monoclinic Ca3Nb2O8 (space group No. 12) by r²SCAN → Nb-site bond length averaged over the 4 nearest neighbours 1.850 Å
monoclinic Nb2Zr4B3C (space group No. 5) by r²SCAN → Nb-site bond length averaged over the 4 nearest neighbours 2.275 Å
monoclinic Nb3C2 (space group No. 12) by r²SCAN → Nb-site bond length averaged over the 4 nearest neighbours 2.199 Å